| crystal | space group | theory | formation energy [eV per atom] | experiment |
|---|---|---|---|---|
| CaTi2O4-type MgCr₂O₄ | - | r²SCAN+U | -2.52 | MgCr2O4 (Fd-3m): formation enthalpy -1782.7 kJ/mol (298 K) |
| alpha-B2O3 | P3121 | DFT-r2SCAN | -2.54 | formation enthalpy -1272.8 kJ/mol (α (hexagonal), single crystal) |
| Y₃Ni₇B₂ | P6₃/mmc | DFT-r2SCAN | -0.48 | - |
| cherepanovite (RhAs) | - | DFT-r2SCAN | -0.53 | - |
| CoNiSi | Pnma | DFT-r2SCAN | -0.42 | - |
| Ti₃Sn₂O₁₀ | P4̄2₁m | DFT-r2SCAN | -2.72 | - |
| GaAl3N4 | Pm | DFT-r2SCAN | -1.39 | - |
| Mg₂ZnO₃ | P3̄m1 | r²SCANh | -2.52 | - |
| Ta₁₁Ru₄ | P4₂/mnm | DFT-r2SCAN | -0.29 | - |
| Hf5TiN6 | C2/m | DFT-r2SCAN | -1.91 | - |
| RuZn₁₅Sn₁₆Sb₃₂ | P4̄ | DFT-PBEsol | 0.01 | - |
| Cr₃B₄ | Immm | DFT-r2SCAN | -0.38 | formation enthalpy -281.2 kJ/mol (orthorhombic, 298 K) |